Simulation summary

crystal  space group  theory  remark  result
MgCu2Ge  Fm-3m, #225  DFT (r2SCAN)  -  E_form 0.0 eV per atom
AgAuSn  I4/mmm, #139  PET-OMAD-S (machine-learned potential)  -  c44 24.65 GPa; polycrystalline Poisson's ratio ν (Hill average) 0.394; longitudinal sound velocity vl (polycrystalline) 3.178 km s⁻¹; polycrystalline transverse sound velocity 1.330 km s⁻¹; θD from elastic constants 165.8 K
NbVRuC  P-6m2, #187  DFT-PBEsol  without LO-TO splitting  highest phonon wavenumber at q = 0 (without LO–TO splitting) 674 cm-1
Ga3P2Sb  I-4m2, #119  DFT (LDA)  -  volume per atom 22 Å^3/atom
NaPF6  Fm-3m, #225  GW (G0W0 from PBEsol)  -  calculated direct gap Eg,dir 12.62 eV
BP  P-6m2, #187  WC  -  density of states N(E) averaged over approximately EF ± 0.2 eV 0.302 states/eV per atom; mean Fermi velocity ⟨vF⟩ 14.30 10⁵ m/s
ScYAl2N4  R3m, #160  DFT-PBEsol  -  density 4.816 g/cm3; avg. NN distance rNN 2.163 Å; unit cell dimension a 3.101 Å; c 30.29 Å; Y-site bond length averaged over the 6 nearest neighbours 2.321 Å
CaZn2O3  I4/mmm, #139  AM05  -  calculated direct gap Eg,dir 1.879 eV